{"compound": "BaO6PbZr2", "space_group": "Cmcm", "method": "r2SCAN", "average electron effective mass [m_e]": 0.66}
{"compound": "O3PbSn", "space_group": "P4mm", "system": "on the lattice of PbTiO3", "method": "rev-vdW-DF2", "average electron effective mass [m_e]": 0.31}
{"compound": "AsCdISr", "space_group": "Pmm2", "method": "revPBE", "average electron effective mass [m_e]": 0.22}
{"compound": "O6SnSr2Ti", "space_group": "Amm2", "method": "r2SCAN", "remark": "doubtful", "average electron effective mass [m_e]": 1.41}
{"compound": "RbNaPb2Cl6", "space_group": "P4/mmm", "system": "at 6 GPa", "method": "BLYP", "average electron effective mass [m_e]": 0.37}
{"compound": "GeSiO4", "space_group": "I-4", "method": "PBEsol", "average electron effective mass [m_e]": 0.55}
{"compound": "O2SnZn", "space_group": "P4mm", "method": "r2SCAN", "remark": "doubtful", "average electron effective mass [m_e]": 0.54}
{"compound": "Hf2S6Zr", "space_group": "R-3", "system": "+2.25% biaxial strain in the (0001) plane, other dimensions held", "method": "PBE+D3(BJ)", "average electron effective mass [m_e]": 0.71}
{"compound": "BiSbSe3", "space_group": "Cc", "method": "r2SCAN", "remark": "doubtful: it relaxed to a cell whose proportions differ from the given one's by over 8%", "average electron effective mass [m_e]": 0.43}
{"compound": "Sb2SeTe2", "system": "sheet, +1.5% uniaxial strain along a shortest lattice vector", "method": "PBEsol", "average electron effective mass [m_e]": 0.10}
{"compound": "Mg5S3Te2", "space_group": "I-4m2", "method": "PBEsol+D3(BJ)", "remark": "doubtful: it relaxed to a cell whose proportions differ from the given one's by over 8%", "average electron effective mass [m_e]": 0.22}
{"compound": "Cd5S2SeTe2", "space_group": "I-4m2", "method": "LDA", "average electron effective mass [m_e]": 0.06}
{"compound": "Al3As6GaIn2", "space_group": "Cm", "system": "+1% biaxial strain in the (010) plane", "method": "PBE", "average electron effective mass [m_e]": 0.04}
{"compound": "LaBiAl2O6", "space_group": "P4/mmm", "system": "on the lattice of LaYAl2O6", "method": "PBEsol", "average electron effective mass [m_e]": 0.41}
{"compound": "Al2BGaN4", "space_group": "Pmm2", "system": "at 8 GPa", "method": "r2SCAN", "average electron effective mass [m_e]": 0.32}
{"compound": "NbReS4", "system": "sheet, +2.4% biaxial strain in its plane", "method": "PBEsol", "average electron effective mass [m_e]": 1.25}